Calculated properties

r2SCAN+rVV10 run on rhombohedral LaAlO3(11-20)/AlInAs2(100) [zincblende (110)] finished: work of separation = 1.20 J/m², shortest distance across = 1.79 Å, interface dipole = -1.09 eV
r2SCAN+rVV10 run on hexagonal MoS2(0001)/tetragonal HfO2(101) finished: work of separation = 0.37 J/m², shortest distance across = 3.02 Å, interface dipole = 0.01 eV
r2SCAN+rVV10 run on Ir2P(111)/Zn3Mo2O9(001) (remark: this method failed a lab check: work of separation) finished: work of separation = 1.07 J/m²
r2SCAN+rVV10 run on V2AlC(0001)/Nb2Se3(10-1) finished: work of separation = 2.49 J/m², shortest distance across = 2.38 Å, contact potential = 0.12 eV
r2SCAN+rVV10 run on Ti6O(10-10)/RhF3(01-12) (remark: this method failed a lab check: work of separation) finished: work of separation = 7.22 J/m²
r2SCAN+rVV10 run on AgSbF6(110)/Si(110) finished: work of separation = 1.77 J/m², shortest distance across = 1.62 Å, interface dipole = 2.26 eV
r2SCAN+rVV10 run on TiAl(110)/AlGaAs2(001) [zincblende (100)] (remark: this method failed a lab check: work of separation) finished: work of separation = 2.10 J/m²
r2SCAN+rVV10 run on K2S(110)/tetragonal HfO2(100) finished: work of separation = 1.33 J/m², shortest distance across = 2.59 Å, interface dipole = -1.13 eV
r2SCAN+rVV10 run on interface between Au(001) and Y2SiO5(−111) (remark: this method failed a lab check: a work of adhesion's change between two substrates) finished: work of separation = 1.06 J/m², work of adhesion (at most twice the metal's surface energy) = 1.06 J/m², contact angle = 104 degrees
r2SCAN+rVV10 run on interface between Co(0001) and C-terminated WC(0001) (remark: this method failed its lab check) finished: work of separation = 6.01 J/m², work of adhesion (at most twice the metal's surface energy) = 5.10 J/m², contact angle = 0 degrees
r2SCAN+rVV10 run on Pca21 HfO2(110) on F-43m CuI(110) finished: work of separation = 0.65 J/m², shortest distance across = 1.87 Å, interface dipole = -1.19 eV
r2SCAN+rVV10 run on interface between Tl(0001) and Li2O(111) (remark: this method failed a lab check: a work of adhesion's change between two substrates) finished: work of separation = 0.36 J/m², work of adhesion (at most twice the metal's surface energy) = 0.36 J/m², contact angle = 104 degrees
r2SCAN+rVV10 run on BaCO3(100)/CaZn2P2(0001) finished: work of separation = 0.54 J/m², shortest distance across = 2.08 Å, interface dipole = -1.02 eV
r2SCAN+rVV10 run on Cm ScAl3N4(010) [wurtzite (11-20)] on I41/amd BaCu2O2(100) finished: work of separation = 2.06 J/m², shortest distance across = 1.85 Å, interface dipole = 1.40 eV
r2SCAN+rVV10 run on Fd-3m Ge(110) on R-3c AlF3(10-14) finished: work of separation = 0.51 J/m², shortest distance across = 2.10 Å, interface dipole = -1.69 eV
r2SCAN+rVV10 run on interface between CuZn(110) and Ti-terminated Ti5Si3(10−11) finished: work of separation = 3.16 J/m², work of adhesion (at most twice the metal's surface energy) = 3.16 J/m², contact angle = 16 degrees, spacing = 1.25 Å